| Formula | System | Theory | Shortest P-Rh distance [Å] | Bader charge of the P solute [e] | Expansion normal to the boundary, relative to the clean one [Å] |
|---|---|---|---|---|---|
| P at the (221)[1-10] Σ9 STGB of fcc Rh | interstitial, 2.31 solute atoms per nm² | r²SCAN | 2.22 | 0.15 | 0.24 |